Calculated properties

crystal & space group & case & method & result \\
\hline
Pb6BeI14 & R3 & - & r2SCAN+rVV10 & net magnetization 0.0 Bohr magnetons per atom \\
YVO4 & I41/amd & - & r2SCAN+rVV10 & net magnetization 0.0 Bohr magnetons per atom \\
monoclinic BaGeCl4 & C2/c & - & HSE06 & theoretical smallest direct gap 4.39 eV \\
half-Heusler FeTiTe & - & - & r2SCAN & theoretical band gap 1.3 eV \\
rhombohedral GaAlS3(0001) slab & R-3m & - & r2SCAN+rVV10 & ionisation potential from a semi-local functional 7.50 eV; semilocal EA 5.43 eV \\
orthorhombic Pd3Bi & Pmma & - & r2SCAN & theoretical band gap 0.0 eV \\
orthorhombic LaAu2 & Imma & ISPIN = 1 & r2SCAN+rVV10 & cell volume per atom 24 Å^3/atom \\
Sr3AuH5 & Cmcm & - & r2SCAN & cell volume per atom 17 Å^3/atom \\